Simulation summary

1. interstitial H in amorphous In-Ga oxide (In:Ga = 1:1), 180-atom sample no. 6: r²SCAN + transition-state theory (remark: a learned potential made the glass; not checked against measurements) ratio of the proton's diffusivity to the deuteron's (at 100 °C) 1.9
2. H_i in a-InGaZnO₄, N = 168 atoms, sample 5: r²SCAN + transition-state theory (remark: a learned potential made the glass; not checked against measurements) ratio of the proton's diffusivity to the deuteron's (at 100 °C) 2.1, ratio of the proton's diffusivity to the deuteron's (at 200 °C) 1.7, ratio of the proton's diffusivity to the deuteron's (at 300 °C) 1.5
3. H_i in a-In-Ga-Zn-O (In:Ga:Zn = 1:3:2), N = 168 atoms, sample 1: r²SCAN + transition-state theory (remark: a learned potential made the glass; not checked against measurements) ratio of the proton's diffusivity to the deuteron's (at 100 °C) 2.4, ratio of the proton's diffusivity to the deuteron's (at 200 °C) 1.9
4. interstitial H in amorphous In2O3, 180-atom sample no. 6: r²SCAN + transition-state theory (remark: a learned potential made the glass; not checked against measurements) ratio of the proton's diffusivity to the deuteron's (at 100 °C) 1.9, ratio of the proton's diffusivity to the deuteron's (at 200 °C) 1.6, ratio of the proton's diffusivity to the deuteron's (at 300 °C) 1.5, ratio of the proton's diffusivity to the deuteron's (at 400 °C) 1.4